We ran r2SCAN on BaLaMg2Sn2 (P-3m1) and found that its formation energy is -0.64 eV per atom.
When BaGa2Al2 (No. 129) is calculated with r2SCAN, the formation energy is -0.42 eV per atom.
When Ba4Bi3ZnO12 (No. 229) is calculated with r2SCAN, the formation energy is -1.99 eV per atom.
When Mo2O2(PO4)(P2O7) (No. 2) is calculated with r²SCAN+U, the formation energy is -2.23 eV per atom.
When Mg3Pd5 (No. 65) is calculated with r2SCAN, the formation energy is -0.63 eV per atom.
When Mn2Ga5 (No. 127) is calculated with r2SCAN, the formation energy is -0.15 eV per atom.
We ran r²SCAN+U on MgCm2VO6 (C2/m) and found that its formation energy is -3.21 eV per atom.
We ran r²SCAN+rVV10 on LiTl2PaS4 (P2/m) and found that its formation energy is -1.26 eV per atom.